Ni2CoFe5 (I4/mmm), +1% biaxial strain in the (001) plane
functional: PBEsol+DMFT
max. long-lived d moment (PM state): 1.756 μB
largest instantaneous d-shell magnetic moment: 2.357 μB
quasiparticle mass enhancement: 3.600